Computed values

Calculations on O-deficient site (V_O) with added F close to the a-SiO2/a-InGaZnO4 interface (0.8 Å from interface 1 on the amorphous InGaZnO4 side) with r2SCAN (remark: one site in one model; not checked against measurements) yield a dissociation energy for release of a free F atom, defect charge q = +1 in both initial and final states of 6.99 eV.
Calculations on nitrogen on the oxygen site with added fluorine near the interface of a-Al2O3 on a-InGaZnO4 (2.5 Å from interface 1 on the amorphous InGaZnO4 side) with HISS (remark: one site in one model; includes a wider rearrangement of the stack; its depth differs with its charge; not checked against measurements) yield an E_bind of F (isolated-atom reference, positive = stable against loss of the atom), E_F at the amorphous InGaZnO4 VBM of 1.19 eV and an energy required to remove the F atom to a free atom, with the Fermi level at midgap of amorphous InGaZnO4 of 3.03 eV.